Calculated properties

free pair of neutral iron and rhodium atoms, lowest state found, referenced to the free atoms / scalar-relativistic LDA (remark: not checked against measurements) / two-body interaction energy at 1.2 Å separation: 33.15 eV / two-body interaction energy at 1.3 Å separation: 17.61 eV / two-body interaction energy at 1.4 Å separation: 8.506 eV / two-body interaction energy at 1.5 Å separation: 2.890 eV / two-body interaction energy at 1.6 Å separation: -0.645 eV / two-body interaction energy at 1.8 Å separation: -4.200 eV
amorphous InGaZnO4, metal with a share of the trapped electrons at an O vacancy holding one H (charge -1; with two electrons trapped on metals) / HSE06 on r²SCAN geometries (remark: such values missed their lab check; a learned potential made the glass; some sites may ionize in a larger cell; some sites aren't minima in HSE06; some sites include a lasting rearrangement of the glass; most sites are probably less stable than at charge +1) / ⁷¹Ga nuclear quadrupole coupling constant C_Q (mean absolute value, 25 sites with Ga in that position): 21.6 MHz / minimum absolute ⁷¹Ga quadrupolar coupling constant C_Q among 25 sites where that atom is Ga: 11.7 MHz / maximum magnitude of C_Q(⁷¹Ga) over 25 such Ga sites: 41.7 MHz / 1σ dispersion of the absolute quadrupole coupling constant C_Q of gallium-71 over 25 sites occupied by gallium: 7.4 MHz
a-InGaZnO (In:Ga:Zn = 5:1:6), In atom (bonded to 5 O; 2.96 Å from the defect) at an O vacancy (charge 0; the missing O was bonded to 3 In; nearest metals In at 1.3 Å, In at 2.2 Å, In at 3.0 Å, Zn at 3.3 Å and In at 3.3 Å) / r2SCAN (remark: not checked against measurements; a learned potential made the glass; includes a lasting rearrangement of the glass; with the core hole its sign may differ) / initial-state ΔBE(In 1s) vs. the In mean in the defect-free film: 0.01 eV / initial-state chemical shift of the In 1s XPS binding energy from the same atom's defect-free value: -0.18 eV
adsorbate-free Ru(0001), surface Ru atom (bonded to 9 Ru, and to O and C of the adsorbate; level with the adsorbate-free surface's top heavy atom; one of 2 alike) beside intact adsorbed CO2, adsorbed at an areal density of 0.99/nm² / r²SCAN+rVV10 / min. Ru-Ru bond distance: 2.56 Å / longest Ru-Ru bond distance: 2.80 Å / r(Ru_surf–O_ads): 2.12 Å / r(Ru_surf–C_ads): 2.36 Å
bare W(110), reaction Zr(NMe2)4 → C8H23N4Zr* + H* (by C-H scission; Zr(NMe2)4 = tetrakis(dimethylamido)zirconium) at a full inhibitor layer of bis(dimethylamino)dimethylsilane (bound by SiMe2(NMe2)2 → SiC4H12N* + C2H6N*; 1.3 per nm²), 1.48 nm² cell, gas at 10 Pa / transition-state theory on r²SCAN+rVV10 (remark: not checked against measurements; other bonds change too; with estimated vibrations) / log10(k_rev/s⁻¹) at 250 °C: 2.8
amorphous In-Zn oxide (In:Zn = 1:1), Zn atom (bonded to 4 O; 2.87 Å from the defect) at an O vacancy holding one H (charge -1; as H on metal; the missing O was bonded to 3 In and 1 Zn; nearest metals In at 1.7 Å, In at 2.3 Å, In at 2.5 Å, In at 2.5 Å and Zn at 3.5 Å) / r2SCAN (remark: not checked against measurements; a learned potential made the glass; it may ionize in a larger cell; metals trap two of the electrons, and in HSE06 such forms are almost never as stable as charge +1; without the cell's charged background, about 0.2 eV higher per unit of positive charge; with the core hole its sign may differ) / initial-state ΔBE(Zn 1s) vs. the Zn mean in the defect-free film: -0.10 eV / initial-state chemical shift of the Zn 1s XPS binding energy from the same atom's defect-free value: -0.07 eV
hydroxylated (-111)-oriented monoclinic HfO2 surface with 2.3 × 10¹⁴ terminal and 2.3 × 10¹⁴ bridging OH per cm², band of the antisymmetric C-F stretch of CF bonded to C and two F (mixed with the skeletal bend at C bonded to C and three F; the higher in wavenumber of 2 such; one mode per cell) at the reacting site after the step OH* + CF3COOH → O2CCF3* + H2O, supercell cross-section 1.3 nm² / r²SCAN+rVV10 (remark: not checked against measurements; the product may have lower forms) / out-of-plane IR intensity per cell: 130 km/mol
clean copper (111) surface, reaction C2H5S* + H2 → EtSH + H* at a full inhibitor layer of ethanethiol (bound by EtSH → C2H5S* + ½ H2; 6.1 per nm²), simulation cell cross-section 1.48 nm² / optB88-vdW//r²SCAN+rVV10 (remark: r2SCAN+rVV10 missed its lab check on layers' densities and losses) / E(adsorbed products) − E(separated reactants): 0.48 eV / reaction energy from the separated reactants to the separated products: 1.14 eV / product desorption energy: 0.66 eV